Computed values

A Co atom (bonded to 3 C and N, and to 2 Ir of the surface) of intact adsorbed Co(CO)3(NO) on Ir(111)-(2×2) with 0.25 ML of O in fcc sites (0.98 nm⁻² coverage) was studied in r2SCAN+rVV10 (remark: partly dissociated, with a bond stretched by over 18%; at best metastable, as a reacted form is lower), where its minimum bond distance r_min(Co–C) equals 1.77 Å, its maximum bond distance r_max(Co–C) equals 1.92 Å, its bond length d(Co-N) equals 1.95 Å, its d_min(Co_ads–Ir_surf) equals 2.52 Å, its d_max(Co–Ir) to the surface equals 2.59 Å and its height above the topmost non-hydrogen atom of the adsorbate-free surface equals 1.0 Å.
Within r2SCAN+rVV10, a Co atom (bonded to 4 C, and to 3 Al of the surface) of intact adsorbed CoCp(CO)2 on uncovered (111) face of aluminum (0.91 nm⁻² coverage) (remark: partly dissociated, with a bond stretched by over 18%) is found to have a minimum bond distance r_min(Co–C) of 1.74 Å, a maximum bond distance r_max(Co–C) of 2.33 Å, a d_min(Co_ads–Al_surf) of 2.42 Å, a d_max(Co–Al) to the surface of 2.46 Å and a height above the topmost non-hydrogen atom of the adsorbate-free surface of 2.0 Å.